Simulation summary

* CH₄/Ru(0001): rev-vdW-DF2 C-H bond length within the adsorbate 1.10 Å
* CH₄ adsorbed on the Si-terminated NiSi₂(111) surface: rev-vdW-DF2 C-H bond length within the adsorbate 1.10 Å
* Mo(CH₂CHCH₂)(CO)/Mo(110): rev-vdW-DF2 C-H bond length within the adsorbate 1.14 Å, C-O bond length within the adsorbate 1.32 Å
* Al(CH₃CH(CH₂)CH₃)2Cp adsorbate on the (110) face of CoAl terminated by aluminum and cobalt: rev-vdW-DF2 C-H bond length within the adsorbate 1.17 Å, longest C-C bond length within the adsorbate 1.55 Å
* CH₃F on the Si-terminated C49-TiSi₂(021) surface (a < c < b): rev-vdW-DF2 C-H bond length within the adsorbate 1.10 Å, C-F bond length within the adsorbate 1.41 Å
* SiF₃CH₃(ads) on NiSi(111) with Ni/Si termination: rev-vdW-DF2 C-H bond length within the adsorbate 1.10 Å, C-Si bond length within the adsorbate 1.83 Å, longest Si-F bond length within the adsorbate 1.60 Å